DFT results

Formula, Symmetry, Case, Functional, Remark, Total magnetic moment per atom [μB/atom]
FeCo₂Ni, R3m, -, r²SCAN, -, 1.79
MnFePtNi₃(110) surface, P4mm, film thickness 7.4 Å, HSE06, -, 1.71
Fe2CoNi3, P-3m1, "(11-20) surface, 4.9 Å film", HSEsol, "doubtful: the cells may be in different spin or electronic states, so their differences needn't come from the stated change", 1.82
Pu2RuOsB8, Amm2, -, PBEsol, not the ground state, 0.75
FeCoPd₄Ni₅, Cm, -, PBEsol, -, 0.84
Sc₂IrCo, Fm3̄m, -, PBEsol, -, 0.06
Co₂Te₂ClBr, Pmm2, "atomically thin sheet, 2 monolayers", LDA, -, 0.00
Mn₅Fe₂Ni₃, Cmmm, -, PBEsol, -, 1.90